formula  symmetry  method  result
CaMgHf₂N₄  No. 166  r²SCAN  modulus of rigidity 140 GPa; modulus of elasticity 336 GPa
MgGaOSCl  No. 164  r2SCAN+rVV10  average volume per atom 17.7 A^3/atom
K₂V₂O₅  No. 55  r²SCAN  modulus of rigidity 21 GPa; modulus of elasticity 54 GPa
Na₂Ba₃HgPo₂Te₂  No. 166  r2SCAN+rVV10  formation energy per atom -1.47 eV per atom